Within r2SCAN, MnGaO3 (Pmma, no. 51) is found to have a maximum magnetic moment on an individual atom of 3.24 μ_B, a magnetisation μ0M of 0.00 T and an energy by which FM order is favored over the best competing order of -64 meV per magnetic atom. Within r2SCAN+U, TiTaV2O5N (P1, no. 1) is found to have a maximum magnetic moment on an individual atom of 2.07 μ_B, a magnetisation μ0M of 0.00 T and an energy by which FM order is favored over the best competing order of -201 meV per magnetic atom. MnFe3Si4 (R3) was studied in r2SCAN, where its maximum magnetic moment on an individual atom equals 2.23 μ_B, its magnetisation μ0M equals 0.68 T, its absolute spin polarisation at the Fermi level equals 80 % and its energy by which FM order is favored over the best competing order equals 12 meV per magnetic atom. Fe3Ni (Fm-3m, no. 225) was studied in r2SCAN, where its maximum magnetic moment on an individual atom equals 3.05 μ_B, its magnetisation μ0M equals 2.36 T, its absolute spin polarisation at the Fermi level equals 60 % and its energy by which FM order is favored over the best competing order equals 200 meV per magnetic atom.